VTl₂AgCl₆, (101̄0) thin film, about 12 Å thick (on the ordered crystal's own axes), with Br for the outermost Cl by DFT-r2SCAN → magnetic moment 0.20 Bohr magnetons per atom